Computed values

| compound | case | theory | average DOS within approximately ±0.2 eV of the Fermi level [states/eV per atom] |
|---|---|---|---|
| IrZn₈ | (100) thin film, about 8 Å thick ({110} on the underlying cubic axes), with Ag for the outermost Zn | HISS+SOC | 0.262 |